First-principles data

r²SCAN gives a Ga atom (bonded to 4 O; 3.40 Å from the defect) at an O vacancy with one H 2.9 Å away (charge -1; as H on metal; the missing O was bonded to 3 Ga; the metals nearest to the vacant site are Ga at 1.6 Å, Ga at 1.6 Å, Ga at 2.1 Å, Ga at 3.4 Å and Ga at 3.4 Å) in amorphous ternary oxide containing gallium and zinc in a mole ratio of 5 to 1 (remark: not checked against measurements; a learned potential made the glass; metals trap two of the electrons; without the cell's charged background, about 0.2 eV higher per unit of positive charge; with the core hole its sign may differ) an initial-state Ga 1s binding-energy shift (relative to its element's mean in the defect-free film) of -0.04 eV and an initial-state Ga 1s binding-energy shift (relative to the same atom without the defect) of -0.04 eV.
r²SCAN predicts that a Ga atom (bonded to 4 O; 3.06 Å from the defect) at interstitial H (charge -1; as a hydroxyl; nearest metals Ga at 2.3 Å, Ga at 2.6 Å, In at 2.6 Å, In at 2.9 Å and Ga at 3.1 Å) in amorphous ternary oxide containing indium and gallium in a mole ratio of 1 to 1 (remark: not checked against measurements; a learned potential made the glass; metals trap two of the electrons, and in HSE06 such forms are almost never as stable as charge +1; includes a lasting rearrangement of the glass; without the cell's charged background, about 0.2 eV higher per unit of positive charge; with the core hole its sign may differ) has an initial-state Ga 1s binding-energy shift (relative to its element's mean in the defect-free film) of 0.68 eV and an initial-state Ga 1s binding-energy shift (relative to the same atom without the defect) of 0.08 eV.
r²SCAN predicts that a Ga atom (bonded to 5 O; 3.87 Å from the defect) at an O vacancy holding two H (charge 0; as two H on metals; the missing O was bonded to 2 Ga and 1 Zn; nearest metals Ga at 1.7 Å, Zn at 2.6 Å, Ga at 2.6 Å, Ga at 3.1 Å and Ga at 3.1 Å) in non-crystalline In–Ga–Zn oxide with [In]:[Ga]:[Zn] = 1:2:1 (remark: not checked against measurements; a learned potential made the glass; includes a lasting rearrangement of the glass; with the core hole its sign may differ) has an initial-state Ga 1s binding-energy shift (relative to its element's mean in the defect-free film) of -0.23 eV and an initial-state Ga 1s binding-energy shift (relative to the same atom without the defect) of -0.08 eV.
r²SCAN gives a Ga atom (bonded to 4 O; 3.58 Å from the defect) at an O vacancy holding two H (charge 0; as two H on metals; the missing O was bonded to 1 In and 2 Ga; nearest metals Ga at 1.6 Å, Ga at 2.1 Å, In at 2.4 Å, Ga at 3.2 Å and Ga at 3.6 Å) in amorphous ternary oxide containing indium and gallium in a mole ratio of 1 to 5 (remark: not checked against measurements; a learned potential made the glass; with the core hole its sign may differ) an initial-state Ga 1s binding-energy shift (relative to its element's mean in the defect-free film) of -0.03 eV and an initial-state Ga 1s binding-energy shift (relative to the same atom without the defect) of 0.01 eV.
r²SCAN gives a Ga atom (bonded to 4 O; 2.41 Å from the defect) at an O vacancy with one H 3.0 Å away (charge -1; as H on metal; the missing O was bonded to 2 Ga and 1 Zn; the metals nearest to the vacant site are Zn at 1.8 Å, In at 2.0 Å, In at 2.5 Å, Ga at 3.3 Å and Ga at 3.5 Å) in non-crystalline In–Ga–Zn oxide with [In]:[Ga]:[Zn] = 2:3:1 (remark: not checked against measurements; a learned potential made the glass; metals trap two of the electrons, and in HSE06 such forms are almost never as stable as charge +1; includes a lasting rearrangement of the glass; without the cell's charged background, about 0.2 eV higher per unit of positive charge; with the core hole its sign may differ) an initial-state Ga 1s binding-energy shift (relative to its element's mean in the defect-free film) of 0.16 eV and an initial-state Ga 1s binding-energy shift (relative to the same atom without the defect) of 0.12 eV.
r²SCAN gives a Ga atom (bonded to 4 O; 3.45 Å from the defect) at an O vacancy holding one H (charge +1; as H on metal; the missing O was bonded to 1 Ga and 2 Zn; nearest metals Zn at 1.6 Å, Zn at 1.9 Å, Ga at 2.8 Å, Ga at 3.2 Å and Ga at 3.4 Å) in amorphous ternary oxide containing gallium and zinc in a mole ratio of 1 to 1 (remark: not checked against measurements; a learned potential made the glass; includes a lasting rearrangement of the glass; without the cell's charged background, about 0.2 eV higher per unit of positive charge; with the core hole its sign may differ) an initial-state Ga 1s binding-energy shift (relative to its element's mean in the defect-free film) of -0.07 eV and an initial-state Ga 1s binding-energy shift (relative to the same atom without the defect) of -0.09 eV.
r²SCAN predicts that a Ga atom (bonded to 4 O; 3.40 Å from the defect) at an O vacancy with one H 2.6 Å away (charge -1; as H on metal; the missing O was bonded to 1 In and 2 Ga; the metals nearest to the vacant site are Ga at 1.4 Å, In at 1.9 Å, Ga at 2.1 Å, Zn at 3.1 Å and Ga at 3.4 Å) in non-crystalline In–Ga–Zn oxide with [In]:[Ga]:[Zn] = 1:4:1 (remark: not checked against measurements; a learned potential made the glass; metals trap two of the electrons, and in HSE06 such forms are almost never as stable as charge +1; without the cell's charged background, about 0.2 eV higher per unit of positive charge; with the core hole its sign may differ) has an initial-state Ga 1s binding-energy shift (relative to its element's mean in the defect-free film) of -0.26 eV and an initial-state Ga 1s binding-energy shift (relative to the same atom without the defect) of -0.11 eV.
r²SCAN gives a Ga atom (bonded to 4 O; 3.32 Å from the defect) at interstitial H (charge -1; as H on metal; nearest metals Zn at 1.6 Å, Ga at 2.2 Å, Ga at 2.6 Å, Ga at 3.0 Å and Zn at 3.1 Å) in non-crystalline In–Ga–Zn oxide with [In]:[Ga]:[Zn] = 1:1:4 (remark: not checked against measurements; a learned potential made the glass; usually not the lowest form at this charge; includes a lasting rearrangement of the glass; without the cell's charged background, about 0.2 eV higher per unit of positive charge; with the core hole its sign may differ) an initial-state Ga 1s binding-energy shift (relative to its element's mean in the defect-free film) of -0.09 eV and an initial-state Ga 1s binding-energy shift (relative to the same atom without the defect) of 0.04 eV.
r²SCAN gives a Ga atom (bonded to 5 O; 3.22 Å from the defect) at interstitial H (charge -1; as H on metal; nearest metals Ga at 1.5 Å, Ga at 2.2 Å, Ga at 2.7 Å, Ga at 2.8 Å and Ga at 2.9 Å) in amorphous Ga2O3 (remark: not checked against measurements; a learned potential made the glass; usually not the lowest form at this charge; without the cell's charged background, about 0.2 eV higher per unit of positive charge; with the core hole its sign may differ) an initial-state Ga 1s binding-energy shift (relative to its element's mean in the defect-free film) of -0.65 eV and an initial-state Ga 1s binding-energy shift (relative to the same atom without the defect) of 0.04 eV.
r²SCAN predicts that a Ga atom (bonded to 5 O; 3.02 Å from the defect) at an O vacancy holding two H (charge 0; as two H on metals; the missing O was bonded to 3 In and 1 Zn; nearest metals Zn at 2.3 Å, In at 2.3 Å, In at 2.4 Å, In at 2.5 Å and In at 3.0 Å) in non-crystalline In–Ga–Zn oxide with [In]:[Ga]:[Zn] = 1:3:6 (remark: not checked against measurements; a learned potential made the glass; with the core hole its sign may differ) has an initial-state Ga 1s binding-energy shift (relative to its element's mean in the defect-free film) of -0.26 eV and an initial-state Ga 1s binding-energy shift (relative to the same atom without the defect) of -0.12 eV.
r²SCAN gives a Ga atom (bonded to 4 O; to 5 O without the defect; 2.44 Å from the defect) at interstitial H (charge +1; as a hydroxyl; nearest metals Ga at 2.4 Å, Ga at 2.6 Å, Zn at 2.6 Å, Ga at 2.6 Å and Zn at 3.2 Å) in amorphous ternary oxide containing gallium and zinc in a mole ratio of 2 to 1 (remark: not checked against measurements; a learned potential made the glass; without the cell's charged background, about 0.2 eV higher per unit of positive charge; with the core hole its sign may differ) an initial-state Ga 1s binding-energy shift (relative to its element's mean in the defect-free film) of 0.34 eV and an initial-state Ga 1s binding-energy shift (relative to the same atom without the defect) of 0.29 eV.
r²SCAN predicts that a Ga atom (bonded to 6 O; 2.52 Å from the defect) at interstitial H (charge +1; as a hydroxyl; nearest metals Ga at 2.4 Å, Ga at 2.5 Å, In at 3.0 Å, Ga at 3.2 Å and Ga at 3.3 Å) in amorphous ternary oxide containing indium and gallium in a mole ratio of 1 to 2 (remark: not checked against measurements; a learned potential made the glass; includes a lasting rearrangement of the glass; without the cell's charged background, about 0.2 eV higher per unit of positive charge; with the core hole its sign may differ) has an initial-state Ga 1s binding-energy shift (relative to its element's mean in the defect-free film) of -0.04 eV and an initial-state Ga 1s binding-energy shift (relative to the same atom without the defect) of 0.01 eV.